DFT results

r²SCAN run on Cu substituting for Ti at the Σ13 (510)[001] symmetric tilt grain boundary in rock-salt TiN, substituting for Ti 0.5 Å from the boundary plane, one solute atom per 0.91 nm² (remark: not checked against measurements) finished: energy of the segregated solute minus that of the solute on a substitutional site in bulk TiN = -0.68 eV